First-principles data

hydrogen interstitial (H_i) in a-In-Ga-Zn-O with In:Ga:Zn = 1:4:1, 174-atom model no. 3 by HISS + transition-state theory with r2SCAN prefactors (remark: a learned potential made the glass; the activation energy is too high, to judge by measurements) => log10 D0 (cm²/s), q = +1, 100–400 °C -1.3